1. cinnabar (HgS) (P3121): G₀W₀@r2SCAN onset energy of fast electron-initiated impact ionization (G0W0) 5.84 eV, calculated G0W0 band gap used for the impact ionization rates 2.37 eV, electron lifetime τ(Ec + 15 eV) from G_0W_0 0.60 fs; vs measured: band gap = 2.1 eV (red form)
2. LaVN3 (P1): r2SCAN meta-GGA net spin moment 0.0 μB/atom